Ti2Ir2Au (P4/mbm), neutral Au-on-Ir antisite, 30-atom cell, from the pure elements; SevenNet-l3i5 (machine-learned potential); energy of formation 0.8 eV
Hf2ZrTaFe8 (P3m1); DFT-PBEsol; heat of formation -0.3 eV per atom
Rh2O3(II)-type In2O3, (010) facet, 5.5 Å film; HSE06@PBE; ionization potential 7.6 eV; vs lab value: In2O3 (Ia-3): ionisation energy 8.15 eV
In2TeS4 (I4/m); DFT-PBEsol; Hill shear modulus 14.64 GPa; VRH Young's modulus 35.44 GPa; elastic stiffness c11 46.14 GPa; elastic stiffness c12 -4.72 GPa; elastic stiffness c13 7.53 GPa
MgSc5N6 (C2/m), (010) facet, 14.2 Å film; hybrid DFT (HSE06); density of states within about 0.2 eV of the Fermi energy 0.186 states/eV per atom
PtNb2Te6 (C2/m), nanosheet, 2 layers; r2SCAN+rVV10; cleavage energy Ecl 0.4 J m⁻²
At (Cmce), nanosheet, 2 layers; MGGAC; ionization potential 6.1 eV
Au3GaAl2 (P21/m), neutral V_Au defect (next to 3 Al, 3 Au and 3 Ga), 24-atom cell; DFT (r2SCAN); mean outward displacement of first-shell atoms from the defect site -0.085 Å; largest atomic shift in the host crystal 0.232 Å
K2Sr2Ge2O7 (P-3); DFT (LDA); volume 17 Å3/atom
CuPd5Au6In4 (Fmmm); DFT-PBEsol (remark: doubtful); density of states within about 0.4 eV of the Fermi energy 0.364 states/eV per atom; excess enthalpy over a mechanical mixture of Pmmm Pd3Au3In2 and Pmmm Cu3Au3In2 4.654 meV/atom
ZrPtSSe3 (Pm); HSE06+D3; volume 23 Å3/atom
MgHgZn2Te4 (I-42m); PET-OMat-S+D3(BJ) (machine-learned potential); compression modulus 43 GPa